Computed values

ordered PbZr0.5Ti0.5O3 (space group No. 160), Ni dopant on a Zr site by r2SCAN (remark: this charge state isn't settled) → nearest-neighbour Ni–O distance, charge state -4 1.82 Å, displacement of Ni from the lattice site in charge state -4 1.21 Å
gas-phase abstraction by CH3 from Co(tmeda)Cl2, giving Co(CH3N(CH2)CH2CH2N(CH3)CH3)Cl2 and CH4, tmeda: tetramethylethylenediamine by r²SCAN-D4//ωB97X-D3(BJ) (remark: the same calculation in ωB97M-V missed its lab check on activation energies; spin-contaminated) → 298 K activation enthalpy for the triplet channel measured from the separated-reactant asymptote 31.8 kJ mol⁻¹
reaction of H3PO4 with GaCl2(H2O)–SbH2 (model compound for GaSb) that cleaves the Ga–Sb linkage in aqueous solution, 3 additional explicit water molecules, 1 M etchant, pathway in which the metal first binds the incoming group by PBE0-D3(BJ)/SMD//B3LYP-D4 (remark: this method missed its lab check; includes the metal's uptake of water; the metal may hold too few waters) → G_rel of the product complex (25 °C, reference: infinitely separated reactants) 8.2 kJ mol⁻¹
c-[C(O)CH2CH2CCHCH2CH2CH]* + O* → c-[C(O)CCH2CH2CHCCH2CH2]* + OH* on Pt(111) by RPBE//rev-vdW-DF2 (remark: not checked against measurements) → surface reaction energy ΔE, each adsorbate in its own cell -0.02 eV
Ag grain-boundary diffusion in fcc Rh along the Σ5 (310)[001] symmetric tilt boundary by PBEsol (remark: the same calculation in r2SCAN missed its lab check) → ΔE_sub of Ag relative to the most stable Ag state there 0.00 eV, E(Ag_Rh + V_Rh pair) − E(most stable Ag state there) 1.25 eV, energy of the Ag interstitial/interstitialcy relative to the lowest-energy Ag configuration there 1.10 eV
monoclinic zirconia (space group No. 14), Al dopant on a Zr site neighboring a N dopant on an O site, charge -1, spin 1/2, on the O site with 3 Zr at a mean 2.09 Å, about C1 symmetry, nucleus: Zr with 6 O at 2.04 to 2.29 Å and 1 N at 2.20 Å, 2.2 Å from the atom with the most spin by DD-PBE0 on HSE06 geometries (remark: this charge is never the stable one; the isotropic part lacks core polarization) → ⁹¹Zr dipolar hyperfine term T (A∥ = a_iso + 2T) -1.21 MHz
amorphous SiO2 on amorphous InGaZnO4, O atom (bonded to 1 H at 0.97 Å, 1 Si at 1.67 Å and 1 Zn at 2.05 Å; bonded to the added H; at the interface) at interstitial H (charge +1; 0.6 Å into the amorphous SiO2 from the interface) in a stack by r²SCAN ΔSCF on HSE06 geometries (remark: atoms' shifts narrowly missed their lab check; one small model of the interface) → ΔEB(O 1s) referenced to the average line position inside the a-InGaZnO4 layer without the defect 3.64 eV
bilayer of GaSe-type GaInS2 (S-In-Ga-S from the bottom) on GaSe-type GaInS2 (S-Ga-In-S from the bottom) sliding from AbbA BccB to AbbA CaaC stacking, site letters run upward through the stack, cations lowercase and anions uppercase by r²SCAN+rVV10 (remark: not checked against measurements; the shear stress is rough) → ideal interlayer shear strength 281 MPa
layered hexagonal (held flat) Al0.75Sc0.25N with C on 2.08% of the anion sites and O on 2.08% of the anion sites, 0 GPa, Al36Sc12CN46O quasirandom supercell, single configuration by r²SCAN+rVV10 → average Bader charge per Al atom 2.51 e, average Bader charge per Sc atom 1.88 e, average Bader charge per N atom -2.36 e, average Bader charge per O atom -1.61 e, average Bader charge per C atom -2.77 e
reaction Ru(dmbd)(CO)3* → Ru(dmbd)(CO)2* + CO* on Al-terminated RuAl(100) precovered with 14.9 Al per nm², 1.61 nm² cell, dmbd: 2,3-dimethylbutadiene by RPBE//rev-vdW-DF2 (remark: the saddle has no imaginary mode on a rigid slab; the surface itself rearranges; the layer is metastable; the saddle is mainly another motion than the bond's breaking) → ETS − E(gas-phase reactant) 1.33 eV, ΔΔE_TS (covered − clean, each vs. gas phase) 0.23 eV
Se-site-doped ZnSe (F-43m) with 6.9×10²⁰ P atoms per cm³ (3.12% of that sublattice), neutral dopants in a periodic supercell, undoped r2SCAN lattice parameters, without SOC by r2SCAN (remark: not checked against measurements) → depth of EF below the valence-band edge for rigid undoped-host bands with the same hole count 0.143 eV, N(EF) of the undoped host with rigid bands at the same hole concentration 7.3e+21 per eV per cm³
the third intermediate in the aqueous cleavage of the Ge-O bond of Ge(OH)3-OH by water, 3 further explicit waters, in pure water, associative path; at this point: adduct by B3LYP-D4/C-PCM → Ge(central)–O(leaving) bond length 2.193 Å
GaN (gallium nitride) (space group No. 186), ordered In-for-Ga substitution (1 per 4 Ga sites), wurtzite, charge-neutral Ga3InN4 cell, space group P3m1, In occupying entire (0001) planes, (10-10)[-12-10] shear with all other stress components relaxed by PBEsol → shear stress based on instantaneous area at a shear strain γ of 21% 14.1 GPa, shear stress based on instantaneous area at a shear strain γ of 24.5% 14.9 GPa, shear stress based on instantaneous area at a shear strain γ of 26.4% 14.9 GPa, shear stress based on instantaneous area at a shear strain γ of 28% 14.9 GPa, shear stress based on instantaneous area at a shear strain γ of 29.8% 14.6 GPa, shear stress based on instantaneous area at a shear strain γ of 31.5% 14.1 GPa
MoC (molybdenum monocarbide) (space group No. 187), Zr diffusion via vacancies, Mo-site substitutional–vacancy pair, vacancy also on the Mo site by r2SCAN → Bader atomic charge of zirconium in the transition-state configuration 1.87 e, m_Zr at the TS 0 Bohr magnetons, transition-state relaxation volume 5.6 Å^3, shortest Zr-C interatomic distance at the saddle point 2.23 Å, shortest Zr-Mo interatomic distance at the saddle point 2.84 Å
(100)-oriented Si slab with a 2×1 reconstruction and every dimer atom singly terminated by Br, one impact of a neutral 50 eV Ar atom, incident at 30° from the normal, on a line that passes 1.79 Å from Br 2.1 Å above the top and 1.40 Å from Si at the top, slab at 0 K by RPBE on r²SCAN geometries (remark: not checked against measurements; one trajectory, not a mean) → net energy change of the relaxed slab plus any departed species at rest, relative to the pristine slab and the free projectile 3.19 eV
rhombohedral lanthanum aluminate (space group No. 167), Sr dopant on a La site neighboring interstitial H, charge 0, C1 symmetry, local vibrational mode: the 2nd highest of 3, a bend or wag of H across its bond to O by r2SCAN → harmonic wavenumber ν̃ 1144 1/cm, ω_harm (defect H → D) 830 1/cm
NiAl (nickel monoaluminide) (space group No. 221), Ca diffusion via vacancies, Al-site substitutional–vacancy pair, vacancy also on the Al site by r2SCAN (remark: not checked against measurements; in the lowest pair an atom of Ni has filled the Al vacancy and left its own site empty) → solute–vacancy binding enthalpy at 0 K (positive when the pair is bound) 0.74 eV
monoclinic HfO2 (space group P21/c), Ca on Hf's site next to Nb on Hf's site, charge 0, spin 1/2, about C1 symmetry, nucleus: O with 3 Hf at 2.04 to 2.16 Å, 2.61 Å from the atom with the most spin by HSE06 (remark: this charge is never the stable one) → smallest-magnitude principal value of the ¹⁷O hyperfine tensor -0.21 MHz, principal component of A(¹⁷O) with the second-largest magnitude -0.73 MHz, ¹⁷O principal hyperfine coupling constant (largest in magnitude) -46.3 MHz, A_iso^core(¹⁷O) 12.9 MHz
an extra Al atom in amorphous W2N, relaxed from the largest voids, mean over sites by r2SCAN (remark: not checked against measurements; a learned potential made the glass; the glass settled further at some sites; an estimate, as the glass settled further at some sites) → solution energy referenced to bulk Al -0.02 eV
InGaZnO4 (amorphous, surface OH: 6.9 nm⁻²), band of the O-H stretch of hydrogen-bonded OH bonded to Ga and In (the lower in wavenumber of 2 such; one mode per cell) at the reacting site after the step O-H* + WF6 → O-WF5* + HF, slab model with a cell area of 1.2 nm² by PBEsol (remark: not checked against measurements; one small patch, and a learned potential made the glass; the product may have lower forms) → IR intensity per cell with the field normal to the surface 14 km/mol
O-covered Pd(111) at a coverage of 22.9 O atoms/nm², starting from the clean surface, removal of one surface atom as Pd(g), in-plane supercell area: 0.79 nm2 by r²SCAN+rVV10 (remark: not checked against measurements; a rebuilt layer, which a real surface needn't reach; an upper bound; its electronic state is in doubt; r2SCAN+rVV10's magnetism here may be an artefact) → lowest removal energy found among the sites, with any ligands supplied by the surface 5.22 eV
amorphous mixed oxide of indium, gallium and zinc in the atomic proportions 3:2:1, Zn atom (with a share of the trapped electrons; neighbours O at 1.96, 2.06 and 2.16 Å; nearest metal Ga at 2.33 Å; 1.83 Å from the defect) at an O vacancy holding one H (charge -1; as H on metal; the missing O was bonded to 1 In, 1 Ga and 2 Zn; nearest metals Ga at 1.8 Å, Zn at 1.8 Å, In at 2.4 Å, Zn at 2.4 Å and Ga at 2.6 Å) by HSE06 ΔSCF on r²SCAN geometries (remark: not checked against measurements; a learned potential made the glass; it may ionize in a larger cell; metals trap two of the electrons, and in HSE06 such forms are almost never as stable as charge +1; without the cell's charged background, about 0.2 eV higher per unit of positive charge) → Zn 2p BE shift vs. mean Zn BE of the defect-free film -0.15 eV
α-alumina, Y dopant on an Al site neighboring an Y dopant on an Al site, charge +1, spin 1/2, about C1 symmetry, nucleus: O with 4 Al at 1.86 to 1.99 Å, 2.57 Å from the atom with the most spin by DD-PBE0 on HSE06 geometries → isotropic ¹⁷O HFCC -6.69 MHz, A_dip(¹⁷O) (A∥ = A_iso + 2A_dip) -7.38 MHz, ¹⁷O quadrupole coupling constant 1.90 MHz, N↑ − N↓ in the atom's Voronoi cell 0.039 electrons
N substituting for O near the a-Al2O3/a-InGaZn4O7 interface, within a-InGaZn4O7, 2.2 Å beyond interface 1, first shell of 4 Zn by HSE06 (remark: one site in one model; shallow levels aren't counted; includes a wider rearrangement of the stack; a more oxidized form may be more stable) → stable charge state q at EF = EV (amorphous InGaZn4O7) 5 e, stable charge state with the Fermi level at the conduction band minimum of a-InGaZn4O7 -1 e